Computed values

According to DFT (PBEsol), Ba3ZrTi2O9 (P-3m1) has an electron effective mass m* of 0.60 m_0.

At the DFT (PBEsol) level, Ga2In2Sn3 (P-1) shows a unit cell dimension a of 4.149 angstrom, a b of 6.818 angstrom, a lattice constant c of 7.177 angstrom, a ρ_calc of 6.935 g/cm^3 and a mean nearest-neighbour (NN) spacing of 2.910 angstrom.

At the r2SCAN+rVV10 level, CoIrAgCu (Pmm2) shows a net magnetization of 0.7 Bohr magnetons per atom.

At the r2SCAN meta-GGA level, Ce2PdIn8 (P4/mmm) (at 4 GPa) shows an electronic DOS in a window of about ±0.4 eV centered on the Fermi energy of 0.629 states/eV per atom, a spin polarization around the Fermi energy of 36.61 % and a highest spin magnetic moment among all atomic sites of 0.856 μB.

At the M11 level, C18H16O4S2 (P21/c) shows a theoretical E_g of 8.1 eV.

According to DFT (PBEsol), La3MgN (Pmmm) (biaxially strained by -2% in the (010) plane) has a mean atomic volume of 26 A^3/atom.

At the r2SCAN+rVV10 level, AgAuIn2 (P3m1) shows an electronic DOS in a window of about ±0.2 eV centered on the Fermi energy of 0.371 states/eV per atom and an average Fermi velocity of 8.450 10⁵ m/s.

According to vdW-DF2, BaGa2PtZn (I-4m2) has a formation energy of -0.6 eV atom⁻¹.